Simulation summary

An O atom (bonded to 2 In and 2 Zn at 1.97 to 2.29 Å) in amorphous indium gallium zinc oxide with an atomic ratio of In:Ga:Zn = 2:1:3 (defect-free, quenched sample 4) was studied in HSE06 on r2SCAN geometries (remark: such values missed their lab check; a learned potential made the glass), where its ¹⁷O C_Q equals 3.28 MHz.
An O atom (bonded to 3 In; 3.12 Å from the defect) at interstitial H (charge +1; as a hydroxyl; nearest metals In at 2.5 Å, In at 2.6 Å, In at 2.6 Å, In at 3.0 Å and In at 3.4 Å) in In₂O₃ in the amorphous state was studied in LAK on r2SCAN geometries (remark: such values missed their lab check; a learned potential made the glass), where its ¹⁷O C_Q equals -4.84 MHz.
An O atom (bonded to 3 Ga; 2.74 Å from the defect) at interstitial H (charge -1; as a hydroxyl; nearest metals Ga at 2.4 Å, Ga at 2.5 Å, Ga at 2.8 Å, Ga at 3.0 Å and Ga at 3.0 Å) in Ga₂O₃ in the amorphous state was studied in DFT (r2SCAN) (remark: such values missed their lab check; a learned potential made the glass; metals trap two of the electrons; includes a lasting rearrangement of the glass), where its ¹⁷O C_Q equals 6.99 MHz and its η_Q equals 0.15.
Within LAK on r2SCAN geometries, an O atom (bonded to 2 In and 1 Ga; 2.95 Å from the defect) at interstitial H (charge +1; as a hydroxyl; nearest metals In at 2.6 Å, Ga at 2.6 Å, In at 2.7 Å, In at 2.8 Å and In at 3.5 Å) in amorphous In-Ga oxide (In:Ga = 2:1) (remark: such values missed their lab check; a learned potential made the glass) is found to have a ¹⁷O C_Q of 4.36 MHz.